At the DFT (r2SCAN) level, the (21-31) surface plane of hexagonal LaPt5 intermetallic [P6/mmm, hexagonal] shows a work function Φ of 4.58 eV.

At the DFT (r2SCAN) level, the (001) surface plane of monoclinic niobium boride (NbB3) [C2/c, monoclinic] shows a work function Φ of 6.29 eV.

At the DFT (r2SCAN) level, monoclinic Ce3GeTe2 (130) [C2/m, monoclinic] shows a work function Φ of 3.34 eV.

According to DFT (r2SCAN), the (311) surface of YNi2 [Fd-3m] (no spin) has a work function Φ of 3.44 eV.

According to DFT (r2SCAN), the (130) surface plane of orthorhombic rhodium iridium oxide (RhIrO4) [Cmmm, orthorhombic] has a work function Φ of 5.98 eV.

At the r2SCAN+rVV10 level, Ti2PbC MAX phase (0001) shows a work function Φ of 4.72 eV.

At the DFT (PBEsol) level, orthorhombic RuB2 (100) shows a work function Φ of 5.21 eV.

At the DFT (r2SCAN) level, the (113) surface plane of monoclinic Zr3NiGa3 intermetallic [C2/m, monoclinic] (non-spin-polarized) shows a work function Φ of 4.29 eV.

According to DFT (r2SCAN), the (114) surface plane of orthorhombic Ca3Cu4Sn4 intermetallic [Immm, orthorhombic] has a work function Φ of 3.84 eV.

According to DFT (r2SCAN), the (11-24) surface plane of hexagonal TiAuAl intermetallic [P6_3/mmc, hexagonal] has a work function Φ of 4.15 eV.

At the DFT (r2SCAN) level, the (1-11) surface plane of triclinic zirconium zinc oxide (Zr6ZnO) [P-1, triclinic] shows a work function Φ of 3.67 eV.

According to DFT (r2SCAN), the (115) surface of Cu15Zn4In [P4/mmm] has a work function Φ of 4.77 eV.

At the DFT (r2SCAN) level, the (10-10) surface plane of hexagonal hafnium tin nitride (Hf3SnN2) [P6_3/mmc, hexagonal] shows a work function Φ of 3.00 eV.

At the DFT (r2SCAN) level, orthorhombic Nb3GeC (131) [Cmcm, orthorhombic] shows a work function Φ of 4.15 eV.

According to DFT (PBEsol), the (11-22) surface plane of hexagonal hafnium germanide (Hf5Ge3) [P6_3/mcm, hexagonal] has a work function Φ of 3.90 eV.

At the DFT (r2SCAN) level, the (041) surface plane of orthorhombic HfPtZn2 intermetallic [Cmcm, orthorhombic] shows a work function Φ of 4.16 eV.